{"compound": "bare W(110) slab", "system": "surface W atom (bonded to H and 10 W, and to 2 C of the adsorbate; 0.1 Å above the adsorbate-free surface's top heavy atom) beside the adsorbed product of the step Et* → CH2=CH2* + H* (earlier: Et is adsorbed alone), adsorbate coverage of 0.88 per nm²", "method": "PBEsol ΔSCF on r²SCAN+rVV10 geometries", "remark": "its lab check passed, but had no case like this; the product may have lower forms", "W 4f7/2 binding energy (referenced to the Fermi level, calibrated to one measured line) [eV]": 31.38, "ΔEB(W 4f7/2) relative to the substrate line [eV]": -0.01}
{"compound": "GaAs(110), with one OH on each top Ga and one H on each top As", "system": "reaction O-H* + Ti(NMe2)4 → O-Ti(NMe2)3* + HNMe2 (first ligand exchange), 1.35 nm² cell", "method": "HSE06-D3(BJ)//r²SCAN+rVV10", "remark": "not checked against measurements", "adsorption energy before reaction (negative if bound) [eV]": -1.06, "E(separated products) − E(separated reactants) [eV]": -1.41, "energy of the separated products relative to the separated reactants, at the best site found [eV]": -1.79, "reaction energy ΔE, separated reactants → adsorbed products (before desorption) [eV]": -1.50, "desorption energy of the gaseous product [eV]": 0.09}
{"compound": "bare TiN(100)", "system": "surface Ti atom (bonded to 5 N, and to N of the adsorbate; 0.1 Å below the adsorbate-free surface's top heavy atom; one of 2 alike) beside the adsorbed product of the step Zr(NEtMe)4 → Zr(NEtMe)3* + NEtMe*, coverage 0.86 per nm²", "method": "r²SCAN ΔSCF on r²SCAN+rVV10 geometries", "remark": "its lab check passed, but had no case like this; the product may have lower forms", "ΔEB(Ti 2p3/2) relative to the substrate line [eV]": -0.05, "initial-state part of BE(Ti 2p3/2) − BE(substrate Ti 2p3/2) [eV]": -0.05, "ΔBE_final(Ti 2p3/2) vs. substrate peak [eV]": 0.00}
{"compound": "an O vacancy with added H near the interface of amorphous SiO2 on β-Ga2O3(-201)", "system": "1.0 Å into the β-Ga2O3 from interface 1", "method": "r2SCAN meta-GGA", "remark": "one site in one model; the passivant doesn't stay bonded at the defect; its depth differs with its charge; this method missed its lab check", "oxygen-hydrogen bond length, charge state +3 [Å]": 0.973, "harmonic O-H stretching-mode wavenumber (q = +3) [1/cm]": 3669, "anharmonic O-H stretch wavenumber, charge state +3 [1/cm]": 3496, "harmonic O-D bond-stretching wavenumber, charge state q = +3 [1/cm]": 2671, "O-D local vibrational mode (LVM) frequency with anharmonic correction, charge state +3 [1/cm]": 2579}
{"compound": "SiClF₃(ads) → SiClF₂(ads) + F(ads) on Ti₅Si₃(0001) with mixed Si/Ti termination", "method": "harmonic transition-state theory on r²SCAN+rVV10//rev-vdW-DF2", "remark": "the same calculation in rev-vdW-DF2 missed its lab check on barriers; run without spin, with rev-vdW-DF2's change with spin added; the program warned about an electronic state; the barrier may be too low, as DFT didn't follow the whole path", "log₁₀ of the forward rate constant kf (s⁻¹) at 200 °C": 11.0, "log₁₀ of the forward rate constant kf (s⁻¹) at 300 °C": 11.3, "log₁₀ of the forward rate constant kf (s⁻¹) at 400 °C": 11.6, "log10 of the site-normalized backward rate constant in s⁻¹ at unit coverages, 300 °C": -1.6, "common logarithm of the reaction probability per molecule striking the surface from the gas at 300 °C": 0.0}
{"compound": "m-zirconium oxide", "system": "Au-on-Zr substitution, net magnetization 0 μB (q = -1), 1 μB (q = -2)", "method": "HSE06 + one-dimensional multiphonon theory", "remark": "depends on where the coupling is taken; such values missed their lab check badly, and real capture can be far faster", "direct non-radiative multiphonon capture cross-section for electrons at room temperature, defect initially in charge state -1 [cm²]": 7.2e-19, "direct non-radiative multiphonon capture cross-section for electrons at 150 K, defect initially in charge state -1 [cm²]": 1.4e-19, "direct non-radiative multiphonon capture cross-section for electrons at 450 K, defect initially in charge state -1 [cm²]": 1.8e-18, "electron capture coefficient Cn at room temperature by direct multiphonon capture, initial charge state -1 [cm³/s]": 4.8e-12, "thermal activation energy of σn near 300 K, electron capture at q = -1 [eV]": 0.06}
{"compound": "amorphous In-Ga-Zn-O (In:Ga:Zn = 1:4:1)", "system": "O atom (bonded to 2 Ga and 1 Zn at 1.83 to 1.98 Å), pristine, quenched model 6", "method": "r²SCAN with semicore states", "remark": "such values missed their lab check; a learned potential made the glass", "nuclear quadrupole coupling constant C_Q of ¹⁷O [MHz]": 5.92}
{"compound": "transition state of the gas-phase protolysis MgCp2 + HI → MgCpI + CpH", "system": "singlet pathway", "method": "ωB97X-D3(BJ)", "bond-breaking Mg···C distance [Å]": 2.32, "bond order (Mayer) of the Mg–C bond undergoing cleavage": 1.07, "bond-breaking H···I distance [Å]": 1.70, "bond order (Mayer) of the H–I bond undergoing cleavage": 0.74, "Mg···I separation in the nascent bond [Å]": 3.06, "BO_Mayer(Mg–I) of the forming bond": 0.27}
{"compound": "C on Hf's site near the interface of amorphous HfO2 on amorphous InGaZn4O7", "system": "1.2 Å into the amorphous HfO2 from interface 1, at a site bonded to 5 O", "method": "HSE06 hybrid DFT", "remark": "one site in one model; a metastable level; includes a wider rearrangement of the stack; involves a charge at which the stack's own anions bond to each other; this method missed its lab check", "Et − Ev (+2/+1), a-InGaZn₄O₇ [eV]": 2.29, "(+2/+1) charge transition level below the CBM of amorphous InGaZn₄O₇ [eV]": 0.19, "Et − Ev (+2/+1), a-HfO₂ [eV]": 2.02, "(+2/+1) charge transition level below the CBM of amorphous HfO₂ [eV]": 3.53}
{"compound": "polar Pca2₁ Hf₀.₅Zr₀.₅O₂ with cation-site fractions of 3.12% Si and 3.12% Ce", "system": "stress-free, single Hf₁₅Zr₁₅SiCeO₆₄ special quasirandom structure, lowest-barrier path found without constraints for polarization reversal in 32 formula units", "method": "HSE06 on r²SCAN+rVV10 geometries", "theoretical bandgap (at the transition state) [eV]": 4.09}
{"compound": "hydrolytic cleavage of the aluminum–nitrogen bond of the AlN model compound AlF₂(H₂O)-NHAl(OH)₂(H₂O) by H₃O⁺ in aqueous acid", "system": "hydrolytic pathway, 1 M etchant, 3 added explicit waters", "method": "r²SCAN-D4/SMD//B3LYP-D4", "remark": "this method missed its lab check; the change with temperature is unreliable; the metal has fewer neighbors than in many solids, so may react far more easily than its film; the metal may hold too few waters; ωB97M-V's barriers on metals are below measured ones; forms with a further bridge, which can be much lower, were left out", "decadic logarithm of the Eyring–Polanyi rate per bond in s⁻¹ at 80 °C with etchant at 1 mol dm⁻³": 3.4, "decadic logarithm of the Eyring–Polanyi rate per bond in s⁻¹ at 160 °C with etchant at 1 mol dm⁻³": 5.3}
{"compound": "SiH2(NHtBu)2 adsorbed on fluorinated bixbyite In2O3(111), with 3.4 bridging F per nm²", "system": "molecular adsorption, coverage 0.56 nm⁻²", "method": "rev-vdW-DF2//r²SCAN+rVV10", "remark": "not checked against measurements; at best metastable, as a reacted form is lower in r2SCAN+rVV10", "binding energy to the surface (negative if bound) [eV]": -1.61}
{"compound": "alpha-aluminium oxide", "space_group": "R-3c, No. 167", "system": "F-on-O substitution, net magnetization 1 μB (q = 0), 0 μB (q = -1)", "method": "HSE06 hybrid DFT", "remark": "one charge is never the lowest (negative U); it has rearranged away from the named sites", "charge-state transition level (-/0) referenced to the VBM [eV]": 6.99, "charge-state transition level (-/0) under the CBM [eV]": 1.13}
{"compound": "InN (P63mc) with Si on 2.78% of the In sites (8.9×10²⁰ cm⁻³)", "system": "periodic array of neutral dopants, at the undoped r2SCAN lattice, no spin-orbit coupling", "method": "LAK on r²SCAN geometries", "remark": "not checked against measurements", "electron Fermi energy (EF − Ec) with the donors replaced by host atoms and their electrons compensated by jellium [eV]": 1.523}
{"compound": "second intermediate in the aqueous cleavage of the Ti-N bond of Ti(OH)3-NHTi(OH)3 (a cluster model of the oxidised surface of a nitride of Ti) by two HF", "system": "3 further explicit waters, etchant at 1 mol/L, its parts already together, a path on which the metal first binds the new group; at this point: with the bond whole and a new group other than water on the metal", "method": "ωB97M-V/SMD//B3LYP-D4", "Ti–N(leaving group) Wiberg bond index": 0.49}
{"compound": "encounter complex for gas-phase conversion of GeH₂Cl₂ and AlH₃ into GeH₃Cl and AlH₂Cl by ligand exchange", "system": "total electron spin 0", "method": "ωB97M-V//ωB97X-D3(BJ)", "remark": "not checked against measurements", "relative enthalpy at 298 K (vs. separated reactants) [kJ/mol]": -41.5}